a vacuum-separated ZrO2 (010) slab containing 4 cation planes and constructed from the nonpolar orthorhombic structure (space group Pbcn) (indices based on a 5.0 × 5.6 × 5.2 Å unit cell, bare surfaces) was studied in HSE06 on r²SCAN+rVV10 geometries (remark: not checked against measurements; the Pbcn crystal isn't quite a minimum; it may have no barrier to the lower form; only metastable; the k-mesh can miss a band edge), where its electron affinity measured from the bulk E_C to the mean of the two surface vacuum levels equals -0.41 eV. a free-standing β-Ga2O3 (-201) slab (C2/m phase) with 6 cation layers (orientation referred to a 12.2 Å × 3.0 Å × 5.8 Å cell, 2×1 periodic cell, after adsorption of 4 HF per 45 Å² on each face) was studied in r²SCAN+rVV10 (remark: not checked against measurements; sensitive to the arrangement of H; the k-mesh can miss a band edge), where its electron affinity measured from the bulk E_C to the mean of the two surface vacuum levels equals 3.88 eV. Within HSE06 on r²SCAN+rVV10 geometries, a vacuum-separated Hf0.5Zr0.5O2 (100) slab containing 6 cation planes and constructed from the non-centrosymmetric orthorhombic structure (space group Pca2_1) (polar c axis, alternating Hf and Zr planes, under +1.5% biaxial strain, clean surfaces) (remark: not checked against measurements; it may have no barrier to the lower form; only metastable; the k-mesh can miss a band edge) is found to have an electron affinity of the P+ face measured from the bulk E_C of 2.97 eV and an electron affinity of the P− face measured from the bulk E_C of 3.14 eV. a free-standing HfO2 slab (parent phase: tetragonal P42/nmc, orientation: (100), cation layers: 8) (planes indexed using lattice constants 3.6, 3.6, 5.2 Å, surface oxygen replaced by NH, 3 on each face of the 37 Å² cell) was studied in one-shot HSE06 on r²SCAN+rVV10 orbitals and geometries (remark: not checked against measurements; it may have no barrier to the lower form; sensitive to the arrangement of H; only metastable; the k-mesh can miss a band edge), where its electron affinity measured from the bulk E_C to the mean of the two surface vacuum levels equals -0.20 eV. a (110)-cut slab of alpha-PbO2-type SnO2 (Pbcn) with 4 cationic layers and vacuum on both sides (indices based on a 4.7 × 5.7 × 5.2 Å unit cell, bare surfaces) was studied in one-shot HSE06 on r²SCAN+rVV10 orbitals and geometries (remark: not checked against measurements; a one-shot gap may be too wide; the k-mesh can miss a band edge), where its electron affinity measured from the bulk E_C to the mean of the two surface vacuum levels equals 5.57 eV. Within r²SCAN+rVV10, an isolated slab of 8 cation layers cleaved from bulk Fm-3m fluorite CeO2 parallel to (110) (1 O removed per 42 Å² of each surface, with 2 F added in place of each) (remark: not checked against measurements; the k-mesh can miss a band edge) is found to have an electron affinity measured from the bulk E_C to the mean of the two surface vacuum levels of 5.65 eV. Within r²SCAN+rVV10, an unsupported (101) slab of rutile TiO2 (space group P42/mnm) containing 4 cation layers (uncovered surfaces) (remark: not checked against measurements; the k-mesh can miss a band edge) is found to have an electron affinity measured from the bulk E_C to the mean of the two surface vacuum levels of 4.69 eV. Within one-shot HSE06 on r²SCAN+rVV10 orbitals and geometries, a free-standing (001) film of 10 cation layers cut from α-PbO2-type (Pbcn) GeO2 (indexed on a 4.3 × 5.3 × 4.8 Å cell, bare) (remark: not checked against measurements; the k-mesh can miss a band edge) is found to have an electron affinity measured from the bulk E_C to the mean of the two surface vacuum levels of 5.02 eV. Within one-shot HSE06 on r²SCAN+rVV10 orbitals and geometries, the 3-cation-layer free-standing (11-20) slab of hexagonal wurtzite AlN (P63mc) (uncovered surfaces) (remark: not checked against measurements; the k-mesh can miss a band edge) is found to have an electron affinity measured from the bulk E_C to the mean of the two surface vacuum levels of 0.94 eV. Within r²SCAN+rVV10, free-standing rs-MgO(210) (bulk space group Fm-3m, thickness of 26 cation layers) (uncovered surfaces) (remark: not checked against measurements; the k-mesh can miss a band edge) is found to have an electron affinity measured from the bulk E_C to the mean of the two surface vacuum levels of -0.12 eV. the 6-cation-layer free-standing (10-10) slab of hexagonal wurtzite GaN (P63mc) ((2×1) cell, 1 H2O(ads)/33 Å² on each side) was studied in r²SCAN+rVV10 (remark: not checked against measurements; sensitive to the arrangement of H; the k-mesh can miss a band edge), where its electron affinity measured from the bulk E_C to the mean of the two surface vacuum levels equals 2.24 eV.